Calculated properties

Crystal	Space group	Case	Method	Remark	Result
an O vacancy holding one H in amorphous In-Ga-Zn oxide (In:Ga:Zn = 1:2:1)	-	charge 0, with H bonded to Ga at 1.61 Å, and 2.55 Å from the nearest O	r2SCAN	a learned potential made the glass	Bader atomic charge of H -0.44 e
rhodium aluminide	Pm-3m, no. 221	point defect H_i, lowest-energy site, H coordinated by 2 Rh	r2SCAN	-	q_Bader(H) -0.38 e; hydrogen atomic volume V from Bader partitioning 3.6 Å³